First-principles data

## YRh4Al8 intermetallic [I4/mmm, no. 139]
r2SCAN results
average QTAIM atomic volume of Y: 15.1 Å3
average QTAIM atomic volume of Rh: 27.1 Å3
average QTAIM atomic volume of Al: 9.8 Å3